{"formula": "SnFe4V", "sg": "#216", "xc": "r²SCAN", "site moments (V) [μB]": -2.15, "site moments (Fe) [μB]": 2.82}
{"formula": "Ca4DyO10B3", "sg": "#8", "xc": "r2SCAN shifted to the HSE06 gap", "refractive index at long wavelengths": 1.71, "electronic permittivity": 2.93, "refractive index at 589 nm": 1.73, "birefringence at long wavelengths": 0.030, "birefringence at 589 nm": 0.031, "Abbe number": 59}
{"formula": "Al3Ta5", "sg": "#65", "xc": "r²SCAN", "states at the Fermi level [per eV per atom]": 0.55}
{"formula": "Au9Ag2Ba", "sg": "#166", "xc": "r²SCAN", "states at Fermi level with spin-orbit coupling [per eV per atom]": 0.28}
{"formula": "Ti2RbSbO6", "sg": "#15", "case": "Mössbauer hyperfine parameters of 121Sb", "xc": "r²SCAN", "isomer shift against InSb (Sb) [mm/s]": -3.73, "quadrupole coupling (Sb) [mm/s]": 14.73, "field gradient Vzz (Sb) [×10²¹ V/m²]": -33.6, "field gradient's asymmetry (Sb)": 0.16}
{"formula": "Cu8Cs3Se6", "sg": "#12", "xc": "r²SCAN", "unscreened plasma energy of free electrons [eV]": 1.44, "least unscreened plasma energy over polarisations [eV]": 0.40, "lowest plasmon [eV]": 10.80, "sunlight absorbed by an opaque piece [%]": 76, "daylight through a 10 nm film [%]": 63, "width of hyperbolic range [eV]": 0.35}
{"formula": "YbFe6Ga6", "sg": "Immm", "xc": "r²SCAN", "log moment slope with log volume": 1.20, "hydrostatic bulk modulus [GPa]": 120}
{"formula": "RhCsTe2", "sg": "#166", "xc": "r2SCAN+rVV10", "volume [Å³ per atom]": 30.4}
{"formula": "Co5CrP", "sg": "#123", "xc": "r²SCAN", "nearest neighbours (Co–P) [Å]": 2.22, "nearest neighbours (Co–Co) [Å]": 2.46, "nearest neighbours (Cr–Co) [Å]": 2.46}
{"formula": "NpZnLi4O6", "sg": "#5", "xc": "r²SCAN", "formation energy [eV per atom]": -2.42}
{"formula": "α-SrGeP2O8", "xc": "HSE", "computed least direct gap [eV]": 6.71, "computed band gap with spin-orbit coupling [eV]": 6.50}
{"formula": "Ba7B4Se13", "sg": "#15", "xc": "r2SCAN+rVV10", "shear modulus [GPa]": 18.2, "Young's modulus [GPa]": 46.1, "Poisson ratio": 0.27, "density [g/cm³]": 4.89, "hydrostatic bulk modulus [GPa]": 33.1, "universal anisotropy index": 0.15}
{"formula": "Zn7Cu4La3", "sg": "#12", "xc": "r²SCAN", "electrons per atom (filled shells, La 5d)": 2.9, "band centre from the Fermi level (filled shells, La 5d) [eV]": -2.28, "electrons per atom (filled shells, La 4f)": 0.2, "band centre from the Fermi level (filled shells, La 4f) [eV]": -1.55, "electrons per atom (filled shells, Cu 3d)": 9.7, "band centre from the Fermi level (filled shells, Cu 3d) [eV]": -3.14}
{"formula": "V6O13", "sg": "#12", "xc": "r2SCAN+U", "shear modulus [GPa]": 73.7, "Young's modulus [GPa]": 194, "Poisson ratio": 0.32, "density [g/cm³]": 3.92, "hydrostatic bulk modulus [GPa]": 175, "universal anisotropy index": 0.39, "observed": "density 3.92 g/cm³"}
{"formula": "Pt6IrFe3", "sg": "#11", "xc": "r²SCAN", "magnetisation [T]": 1.05, "spin polarisation at Fermi level [%]": -26}
{"formula": "WSiO5", "sg": "#15", "xc": "GW (G₀W₀@r2SCAN)", "computed least direct gap [eV]": 4.28, "quasiparticle weight at valence top": 0.73, "quasiparticle weight at conduction bottom": 0.78, "computed band gap with spin-orbit coupling [eV]": 4.22, "computed least direct gap with spin-orbit coupling [eV]": 4.22}
{"formula": "Ga2Pt8Ta", "sg": "#12", "xc": "r²SCAN", "states at the Fermi level [per eV per atom]": 0.68}
{"formula": "OsHfAs", "sg": "#189", "xc": "r²SCAN", "colour CIELAB (L*)": 76, "colour CIELAB (a*)": 0.00, "colour CIELAB (b*)": -2, "colour CIELAB (C*)": 2}
{"formula": "Pt2Ni2Ti3As4", "sg": "#6", "xc": "r²SCAN", "volume [Å³ per atom]": 15.6}
{"formula": "BaIrP", "sg": "P213", "xc": "r²SCAN", "states at the Fermi level per eV per atom of its element (Ba 5d)": 0.19, "states at the Fermi level per eV per atom of its element (Ir 5d)": 0.33, "states at the Fermi level per eV per atom of its element (P 3p)": 0.24}
{"formula": "orthorhombic perovskite CaCoO3", "sg": "Pnma", "xc": "r2SCAN+U", "states at the Fermi level [per eV per atom]": 0.036}
{"formula": "SnPdRhLaSb", "sg": "#129", "xc": "r²SCAN", "formation energy [eV per atom]": -0.95}
{"formula": "C8H6FNO", "sg": "#4", "xc": "r2SCAN+rVV10", "electron mass (at 7° from a) [m_e]": 3.0, "electron mass (along b) [m_e]": 4.3, "electron mass (at 7° from the normal to the ab plane) [m_e]": 28}
{"formula": "Pu3LiK4O12", "sg": "#1", "xc": "r2SCAN+U", "computed band gap [eV]": 1.19}